DFT results

When rock salt CsBr (Fm$\bar{3}$m, cubic) is calculated with PBE+D4, the Hill-averaged shear modulus G$_{H}$ is 5.31 GPa, the polycrystalline Young's modulus (Hill) is 13.82 GPa, the elastic modulus C$_{11}$ is 28.06 GPa, the elastic modulus C$_{12}$ is 3.33 GPa, the elastic modulus C$_{44}$ is 2.77 GPa and the Poisson's ratio ν$_{H}$ in the Hill approximation is 0.301. As measured, CsBr (Pm-3m) has a shear modulus of 8.9 GPa (polycrystal, 293 K, Hill average computed from single-crystal elastic constants) and a Young's modulus of 22 GPa. As measured, CsBr (cubic, Pm-3m) has a Poisson's ratio of 0.26 (293 K, polycrystalline average calculated from single-crystal elastic data).